Computed values

crystal; symmetry; case; functional; remark; result
antiferrodistortive SrTiO3; -; Au_Ti center, net magnetization 0 μB (q = +1), 1 μB (q = 0); DD-r2SCAN; "one charge is never the lowest (negative U); depends on the cell's size; may include a distortion of the host itself; such values missed their lab check"; "vertical PL energy, conduction band electron captured by the defect at q = +1 0.25 eV; Franck-Condon photoionization energy for electron release from charge 0 2.98 eV; photon energy of vertical emission on hole capture at charge 0, if radiative 0.77 eV; vertical optical transition energy for hole ionization at q = +1 3.50 eV"
rhombohedral LaAlO3; -; Cu_Al center, net magnetization 1 μB (q = +1), 2 μB (q = 0); HSE06; such energies were too low in their lab check; "vertical PL energy, conduction band electron captured by the defect at q = +1 4.38 eV; vertical optical transition energy for hole ionization at q = +1 1.09 eV"
anatase TiO2; I41/amd, #141; Co_Ti center, net magnetization 2 μB (q = +1), 1 μB (q = 0); DD-r2SCAN; "the same atoms are lower as another defect; a lower electronic state was found; the host also self-traps holes; such values missed their lab check"; "photon energy of vertical emission on hole capture at charge 0, if radiative 0.10 eV; vertical optical transition energy for hole ionization at q = +1 2.34 eV"
MgO; -; C_O center, net magnetization 0 μB (q = +6), 1 μB (q = +5); HISS; "it has rearranged away from the named sites; one charge is never the lowest (negative U); an unsure charge correction; such values missed their lab check"; "vertical PL energy, conduction band electron captured by the defect at q = +6 4.86 eV; vertical optical transition energy for hole ionization at q = +6 2.95 eV"
monoclinic ZrO2; -; Ba_Zr center, net magnetization 1 μB (q = -1), 0 μB (q = -2); HISS; "one charge is never the lowest (negative U); the host also self-traps holes; such values missed their lab check"; "photon energy of vertical emission on hole capture at charge -2, if radiative 0.48 eV; vertical optical transition energy for hole ionization at q = -1 3.72 eV"
β-Si3N4; -; C_Si-V_N complex, 3-fold Si-coordinated N site, mean distance 1.73 Å, total magnetic moment 1 μB for q = +2 and 0 μB for q = +1; DD-r2SCAN; "one charge is never the lowest (negative U); such values missed their lab check"; "vertical PL energy, conduction band electron captured by the defect at q = +2 4.12 eV; vertical optical transition energy for hole ionization at q = +2 2.83 eV"
cubic diamond (C); -; Au_C center, net magnetization 1 μB (q = +2), 2 μB (q = +1); DD-r2SCAN; "the spin is unsure; such values missed their lab check"; "vertical PL energy, conduction band electron captured by the defect at q = +2 4.69 eV; Franck-Condon photoionization energy for electron release from charge +1 5.09 eV; photon energy of vertical emission on hole capture at charge +1, if radiative 0.49 eV; vertical optical transition energy for hole ionization at q = +2 0.89 eV"
GaN; -; Ge_Ga-Mn_Ga complex, net magnetization 3 μB (q = +2), 4 μB (q = +1); DD-r2SCAN; "the pair isn't bound at some charges; such values missed their lab check"; "vertical PL energy, conduction band electron captured by the defect at q = +2 2.38 eV; Franck-Condon photoionization energy for electron release from charge +1 3.66 eV; vertical optical transition energy for hole ionization at q = +2 1.31 eV"
Si; -; Ge_Si-C_i complex, net magnetization 0 μB (q = 0), 1 μB (q = -1); HISS; such values missed their lab check; "vertical PL energy, conduction band electron captured by the defect at q = 0 0.08 eV; Franck-Condon photoionization energy for electron release from charge -1 0.35 eV; photon energy of vertical emission on hole capture at charge -1, if radiative 1.08 eV; vertical optical transition energy for hole ionization at q = 0 1.34 eV"
monoclinic HfO2; P21/c, #14; C_O-V_O complex, at O sites with 4 Hf neighbors (average 2.20 Å) and 3 Hf neighbors (average 2.08 Å), spin moment 1 μB in the +3 charge state and 0 μB in the +2 charge state, with the +3 charge state in a metastable structure; r2SCAN; "it has rearranged away from the named sites; one charge is never the lowest (negative U); the host also self-traps holes; such energies were too low in their lab check"; "photon energy of vertical emission on hole capture at charge +2, if radiative 0.30 eV; vertical optical transition energy for hole ionization at q = +3 2.23 eV"
3C-SiC; F-43m, #216; Be_Si center, net magnetization 1 μB (q = -1), 0 μB (q = -2); DD-r2SCAN; such values missed their lab check; "vertical PL energy, conduction band electron captured by the defect at q = -1 0.40 eV; Franck-Condon photoionization energy for electron release from charge -2 1.78 eV; photon energy of vertical emission on hole capture at charge -2, if radiative 0.82 eV; vertical optical transition energy for hole ionization at q = -1 2.20 eV"
α-quartz SiO2; P3221, #154; F_O-Sn_Si complex, N↑ − N↓ equivalent to 1 μB at q = 0 and 0 μB at q = -1, higher-lying local minimum at q = -1; HSE06; "it has rearranged away from the named sites; such energies were too low in their lab check"; "vertical PL energy, conduction band electron captured by the defect at q = 0 1.83 eV; Franck-Condon photoionization energy for electron release from charge -1 4.51 eV; photon energy of vertical emission on hole capture at charge -1, if radiative 3.32 eV; vertical optical transition energy for hole ionization at q = 0 5.99 eV"
zinc-blende GaP; F-43m; interstitial P, net spin 0 μB at charge +1 and 1 μB at charge 0, in a metastable form at charge 0; DD-r2SCAN; such values missed their lab check; "vertical PL energy, conduction band electron captured by the defect at q = +1 0.39 eV; Franck-Condon photoionization energy for electron release from charge 0 1.31 eV; photon energy of vertical emission on hole capture at charge 0, if radiative 1.04 eV; vertical optical transition energy for hole ionization at q = +1 1.96 eV"
α-Al2O3; R-3c, #167; Ge_Al center, net magnetization 1 μB (q = 0), 0 μB (q = -1); r2SCAN; "one charge is never the lowest (negative U); such energies were too low in their lab check"; "vertical PL energy, conduction band electron captured by the defect at q = 0 0.92 eV; Franck-Condon photoionization energy for electron release from charge -1 4.22 eV; photon energy of vertical emission on hole capture at charge -1, if radiative 2.93 eV; vertical optical transition energy for hole ionization at q = 0 6.23 eV"
bixbyite In2O3; Ia-3, #206; Zn_In-V_In complex, at In sites with 6 O neighbors (average 2.18 Å) and 6 O neighbors (average 2.19 Å), spin moment 3 μB in the +1 charge state and 2 μB in the 0 charge state; DD-r2SCAN; "the same atoms are lower as another defect; the spin is unsure; such values missed their lab check"; "vertical PL energy, conduction band electron captured by the defect at q = +1 1.02 eV; Franck-Condon photoionization energy for electron release from charge 0 3.19 eV"
wurtzite BeO; -; Li_Be center, net magnetization 1 μB (q = 0), 0 μB (q = -1); HSE06; such energies were too low in their lab check; "vertical PL energy, conduction band electron captured by the defect at q = 0 7.21 eV; vertical optical transition energy for hole ionization at q = 0 2.35 eV"
AlN; -; Mg_Al-H_i complex, net magnetization 1 μB (q = -1), 0 μB (q = -2); DD-r2SCAN; "one charge is never the lowest (negative U); the pair isn't bound at some charges; such values missed their lab check"; "vertical PL energy, conduction band electron captured by the defect at q = -1 1.62 eV; Franck-Condon photoionization energy for electron release from charge -2 4.58 eV; photon energy of vertical emission on hole capture at charge -2, if radiative 2.07 eV; vertical optical transition energy for hole ionization at q = -1 5.03 eV"
β-Ga2O3; C2/m; Zr on Ga's site next to a vacancy of Ga, on the Ga site with 4 O neighbours at a mean 1.84 Å and the Ga site with 4 O neighbours at a mean 1.84 Å, net spin 2 μB at charge +2 and 1 μB at charge +1; HSE06; "the same atoms are lower as another defect; one charge is never the lowest (negative U); the pair isn't bound at some charges; such energies were too low in their lab check"; vertical PL energy, conduction band electron captured by the defect at q = +2 0.45 eV
ZnSe; -; Se_i center, net magnetization 1 μB (q = +1), 0 μB (q = 0); r2SCAN; such energies were too low in their lab check; "vertical PL energy, conduction band electron captured by the defect at q = +1 1.40 eV; vertical optical transition energy for hole ionization at q = +1 0.48 eV"